Simulation summary

DD-PBE0 on HSE06 geometries run on alpha-Al2O3 in R-3c, Mg on Al's site next to interstitial H, charge +1, spin 1/2, about C1 symmetry, nucleus: H with 1 O at 0.99 Å, part of the defect, 2.35 Å from the atom with the most spin (remark: this charge is never the stable one) finished: isotropic component of the ¹H hyperfine tensor = 0.29 MHz, ¹H dipolar hyperfine coupling T (A∥ = a_iso + 2T) = 4.85 MHz, Voronoi spin population of the atom = 0.000 electrons
HSE06 run on low-density amorphous InGaZnO₄ (mass density 5.24 g/cm³) containing an H_i defect, EF − E_CBM = 0, Δμ = 0 with respect to ½H₂ (remark: a learned potential made the glass; not checked against measurements; some of its traps are shallow in r2SCAN, and may ionise in a larger cell) finished: σ(E_f) over sites, q = -1 = 0.43 eV
B3LYP-D4/C-PCM run on the second intermediate in the aqueous cleavage of the Si-Si bond of SiH(GeH3)(SiH3)-SiH3 (a cluster model of SiGe) by OH⁻, 3 further explicit waters, etchant at 1 mol/L, associative path; at this point: with the bond broken and a new group on the center finished: internuclear distance of the scissile Si–Si bond to the leaving group = 4.055 angstrom, new-bond length d(Si–O) = 1.671 angstrom, angle subtended at the central atom by the added group and the leaving group = 48 degrees
PBEsol on HSE06 geometries run on beta-Si3N4 in P63/m, interstitial Ta, charge 0, spin 1/2, about S6 symmetry, nucleus: Si with 4 N at 1.72 to 1.74 Å, 4.55 Å from the atom with the most spin, mean of 6 alike (remark: the isotropic part lacks core polarization) finished: ²⁹Si isotropic hyperfine coupling constant = 0.62 MHz, axial spin-dipolar term b of the ²⁹Si A-tensor (A∥ = a_iso + 2b) = -0.18 MHz
ωB97M-V/C-PCM//B3LYP-D4 run on H₂PO₄⁻-promoted Si–O bond hydrolysis of the SiO₂ cluster model Si(OSiH₃)F₂-OSiH₃ in water, 3 additional explicit H₂O, etchant at 1 mol L⁻¹, associative reaction path (remark: this method missed its lab check) finished: product-complex free energy at 25 °C, referenced to the free reactants = 24.5 kJ mol⁻¹
PBEsol run on PdAl₂ in Fm3̄m, after r2SCAN structural relaxation finished: ρλ at constant λ = 7.85 ×10⁻¹⁶ Ω m²
r2SCAN on r2SCAN+rVV10 geometries run on hydrogenated amorphous silicon, with 10% H (modelled as H12Si108), reaction Si-Si + H2O → Si-OH + H-Si of one molecule with one Si-Si bond, at one 2.37 Å bond picked as typical, with the attacked Si bonded to 4 Si, and the leaving Si to 4 Si at angles of 90°, 96° and 116° to the bond (remark: not checked against measurements; a learned potential made the glass; some cells of the glass have a lower form) finished: initial-state energy (molecule next to the bond) referenced to the free gas and the bare glass = 1.62 eV
r2SCAN+rVV10//rev-vdW-DF2 run on surface reaction SiI_ads → I_ads + Si_ads on the mixed Ni–Si termination of NiSi(111) (remark: not checked against measurements) finished: ΔEr (each adsorbed species calculated separately) = -0.42 eV
binary-encounter-Bethe (BEB) theory on Hartree-Fock orbitals with an ωB97M-V threshold run on gaseous MoO2Cl(OMe), name: chloro(methoxo)dioxomolybdenum (remark: not checked against measurements; Hartree-Fock's electronic state may differ from DFT's) finished: total electron impact ionisation cross-section at 100 eV = 12.8 Å², total electron impact ionisation cross-section at 200 eV = 10.8 Å², total electron impact ionisation cross-section at 500 eV = 6.67 Å², total electron impact ionisation cross-section at 1000 eV = 4.13 Å²
LAK on r2SCAN geometries run on amorphous mixed oxide of indium, gallium and zinc in the atomic proportions 2:3:1, Zn atom (neighbours O at 1.87, 1.93 and 1.99 Å; nearest metal Ga at 3.06 Å; 2.1 Å from the defect) at an O vacancy holding one H (charge 0; as H on metal; the missing O was bonded to 2 Ga and 1 Zn; nearest metals Zn at 2.1 Å, In at 2.1 Å, In at 2.5 Å, Ga at 3.2 Å and Ga at 3.6 Å) (remark: a learned potential made the glass; this form is never the stable one in HSE06) finished: s-channel spin population in the atom's projector augmented-wave sphere = 0.003 electrons, p-orbital spin population in the atom's PAW sphere = 0.011 electrons, atomic d spin population ρd within the PAW radius = 0.014 electrons
RPBE//rev-vdW-DF2 run on CN overlayer on Ir(211), 1.09 nm² surface supercell finished: adsorbate formation energy, averaged over all adsorbates at 9.1/nm², with respect to CH₄(g), NH₃(g) and H₂(g) = 3.00 eV, adsorbate formation energy, averaged over all adsorbates at 11.0/nm², with respect to CH₄(g), NH₃(g) and H₂(g) = 3.22 eV
HSE06 at r2SCAN's lattice run on m-hafnium dioxide, Si_Hf center, charge 0, C1 symmetry, local vibrational mode: the highest of 2, mainly a stretch of O-Si (remark: its lab check passed, but had no case like this) finished: harmonic wavenumber = 942 1/cm